Calculated properties

When C6H4CoN4O2 in No. 19 is calculated with r2SCAN+rVV10, the elastic constant C11 is 19.5 GPa, the elastic constant C12 is 13.5 GPa, the elastic constant C13 is 11.6 GPa, the elastic constant C22 is 13.2 GPa, the elastic constant C23 is 13.0 GPa and the elastic constant C33 is 94.1 GPa.

When MnNiAu in No. 63 is calculated with DFT-r2SCAN, the elastic constant C11 is 197 GPa, the elastic constant C12 is 120 GPa, the elastic constant C13 is 120 GPa, the elastic constant C22 is 197 GPa, the elastic constant C23 is 118 GPa and the elastic constant C33 is 213 GPa.

We ran r2SCAN+U on Y2MnHfO6 in No. 14 and found that its elastic constant C46 is 5.3 GPa.

We ran DFT-r2SCAN on La2Zn4Ga3Si in P-4m2 and found that its elastic constant C11 is 130 GPa, its elastic constant C12 is 42.1 GPa, its elastic constant C13 is 63.4 GPa, its elastic constant C33 is 127 GPa and its elastic constant C66 is 49.6 GPa.

When CaPtCu4 in No. 187 is calculated with DFT-r2SCAN, the elastic constant C11 is 171 GPa, the elastic constant C12 is 82.9 GPa, the elastic constant C13 is 88.5 GPa, the elastic constant C33 is 234 GPa and the elastic constant C44 is 49.6 GPa.

When PtAgAu4 in Cmmm is calculated with DFT-r2SCAN, the elastic constant C44 is 49.6 GPa, the elastic constant C55 is 27.0 GPa and the elastic constant C66 is 46.8 GPa.

We ran r2SCAN+rVV10 on AgBiSnS4 in No. 74 and found that its elastic constant C44 is 22.3 GPa, its elastic constant C55 is 27.8 GPa and its elastic constant C66 is 8.9 GPa.

We ran r2SCAN+rVV10 on YSnTe in No. 129 and found that its elastic constant C11 is 120 GPa, its elastic constant C12 is 51.0 GPa, its elastic constant C13 is 31.5 GPa, its elastic constant C33 is 95.2 GPa, its elastic constant C44 is 26.4 GPa and its elastic constant C66 is 67.7 GPa.

When Ba2CuOsO6 in No. 139 is calculated with DFT-r2SCAN, the elastic constant C11 is 244 GPa, the elastic constant C12 is 66.9 GPa, the elastic constant C13 is 96.8 GPa, the elastic constant C33 is 130 GPa, the elastic constant C44 is 63.5 GPa and the elastic constant C66 is 31.8 GPa.

When Ag2Cl13 in P-1 is calculated with r2SCAN+rVV10, the elastic constant C45 is -0.7 GPa, the elastic constant C46 is -0.1 GPa and the elastic constant C56 is -1.0 GPa.

We ran r2SCAN+U on Sr3MgCoO6 in No. 15 and found that its elastic constant C11 is 208 GPa, its elastic constant C12 is 64.0 GPa, its elastic constant C13 is 101 GPa, its elastic constant C22 is 227 GPa, its elastic constant C23 is 73.5 GPa and its elastic constant C33 is 201 GPa.

We ran r2SCAN+rVV10 on Bi5Al3Cl12 in R-3c and found that its elastic constant C11 is 32.8 GPa, its elastic constant C12 is 15.1 GPa, its elastic constant C13 is 13.8 GPa, its elastic constant C33 is 30.2 GPa, its elastic constant C44 is 2.8 GPa and its elastic constant C14 is 0.9 GPa.

We ran DFT-r2SCAN on V6Zn in No. 148 and found that its elastic constant C11 is 225 GPa, its elastic constant C12 is 85.6 GPa, its elastic constant C13 is 104 GPa, its elastic constant C33 is 213 GPa, its elastic constant C44 is 47.8 GPa and its elastic constant C14 is 2.7 GPa.

We ran DFT-r2SCAN on Mg2Rh3Ga in No. 65 and found that its elastic constant C44 is 93.7 GPa, its elastic constant C55 is 86.2 GPa and its elastic constant C66 is 70.1 GPa.

When BaLa2IrO6(O2) in No. 10 is calculated with DFT-r2SCAN, the elastic constant C11 is 186 GPa, the elastic constant C12 is 80.1 GPa, the elastic constant C13 is 84.4 GPa, the elastic constant C22 is 254 GPa, the elastic constant C23 is 72.7 GPa and the elastic constant C33 is 180 GPa.

When Ir2GeSb in No. 26 is calculated with DFT-r2SCAN, the elastic constant C44 is 81.9 GPa, the elastic constant C55 is 88.2 GPa and the elastic constant C66 is 77.5 GPa.

We ran DFT-r2SCAN on Sr3Ni2Ga3 in No. 12 and found that its elastic constant C44 is 23.0 GPa, its elastic constant C55 is 14.6 GPa, its elastic constant C66 is 40.1 GPa, its elastic constant C15 is 1.9 GPa, its elastic constant C25 is -1.1 GPa and its elastic constant C35 is -1.3 GPa.

When Sc5Ni4In in No. 123 is calculated with DFT-r2SCAN, the elastic constant C11 is 166 GPa, the elastic constant C12 is 70.2 GPa, the elastic constant C13 is 75.8 GPa, the elastic constant C33 is 148 GPa, the elastic constant C44 is 50.3 GPa and the elastic constant C66 is 47.2 GPa.

We ran DFT-r2SCAN on Tl2MnInO6 in P1 and found that its elastic constant C24 is 20.0 GPa, its elastic constant C25 is -11.5 GPa, its elastic constant C26 is 9.8 GPa, its elastic constant C34 is 14.5 GPa, its elastic constant C35 is -5.8 GPa and its elastic constant C36 is -0.7 GPa.

When AgBiNiF6 in No. 163 is calculated with r2SCAN+U, the elastic constant C11 is 101 GPa, the elastic constant C12 is 77.3 GPa, the elastic constant C13 is 38.5 GPa, the elastic constant C33 is 34.3 GPa, the elastic constant C44 is 12.6 GPa and the elastic constant C15 is 2.6 GPa.

We ran DFT-r2SCAN on CuRhO2 in No. 194 and found that its elastic constant C11 is 237 GPa, its elastic constant C12 is 110 GPa, its elastic constant C13 is 159 GPa, its elastic constant C33 is 428 GPa and its elastic constant C44 is 26.6 GPa.

We ran r2SCAN+rVV10 on C24H20N4O4 in No. 2 and found that its elastic constant C44 is 15.2 GPa, its elastic constant C55 is 10.4 GPa, its elastic constant C66 is 6.3 GPa, its elastic constant C14 is -0.2 GPa, its elastic constant C15 is -1.8 GPa and its elastic constant C16 is 2.4 GPa.

We ran DFT-r2SCAN on Y3NiIr in No. 12 and found that its elastic constant C46 is -8.6 GPa.

When Co7Ge3 in C2/m is calculated with DFT-r2SCAN, the elastic constant C44 is 57.2 GPa, the elastic constant C55 is 76.5 GPa, the elastic constant C66 is 95.2 GPa, the elastic constant C15 is 31.8 GPa, the elastic constant C25 is -14.5 GPa and the elastic constant C35 is -11.4 GPa.

When Zr2TiTe4 in C2/m is calculated with r2SCAN+rVV10, the elastic constant C44 is 48.5 GPa, the elastic constant C55 is 36.1 GPa, the elastic constant C66 is 43.3 GPa, the elastic constant C15 is -21.0 GPa, the elastic constant C25 is 13.3 GPa and the elastic constant C35 is 16.4 GPa.

We ran DFT-r2SCAN on LaAuGe3 in No. 107 (remark: elastically unstable) and found that its elastic constant C11 is 95.6 GPa, its elastic constant C12 is 107 GPa, its elastic constant C13 is 58.9 GPa, its elastic constant C33 is 146 GPa, its elastic constant C44 is 30.3 GPa and its elastic constant C66 is 20.3 GPa.

When Gd4Hf3O12 in No. 2 is calculated with DFT-r2SCAN, the elastic constant C11 is 293 GPa, the elastic constant C12 is 134 GPa, the elastic constant C13 is 124 GPa, the elastic constant C22 is 246 GPa, the elastic constant C23 is 121 GPa and the elastic constant C33 is 253 GPa.

We ran DFT-r2SCAN on Pd6AgSb in No. 123 and found that its elastic constant C11 is 238 GPa, its elastic constant C12 is 96.8 GPa, its elastic constant C13 is 149 GPa, its elastic constant C33 is 188 GPa, its elastic constant C44 is 56.9 GPa and its elastic constant C66 is 4.6 GPa.

We ran DFT-r2SCAN on Sc6Ir5Zn in No. 71 and found that its elastic constant C11 is 260 GPa, its elastic constant C12 is 120 GPa, its elastic constant C13 is 98.4 GPa, its elastic constant C22 is 249 GPa, its elastic constant C23 is 115 GPa and its elastic constant C33 is 264 GPa.

We ran r2SCAN+U on Sr6Co3FeO12 in No. 5 (remark: elastically unstable) and found that its elastic constant C11 is 189 GPa, its elastic constant C12 is 64.4 GPa, its elastic constant C13 is 88.2 GPa, its elastic constant C22 is 219 GPa, its elastic constant C23 is 66.9 GPa and its elastic constant C33 is 206 GPa.

We ran DFT-r2SCAN on Nb2PtGa in No. 11 and found that its elastic constant C11 is 227 GPa, its elastic constant C12 is 152 GPa, its elastic constant C13 is 171 GPa, its elastic constant C22 is 325 GPa, its elastic constant C23 is 151 GPa and its elastic constant C33 is 286 GPa.

We ran DFT-r2SCAN on MgCr4S8 in No. 166 and found that its elastic constant C11 is 110 GPa, its elastic constant C12 is 37.4 GPa, its elastic constant C13 is 39.0 GPa, its elastic constant C33 is 94.4 GPa, its elastic constant C44 is 35.2 GPa and its elastic constant C14 is -5.9 GPa.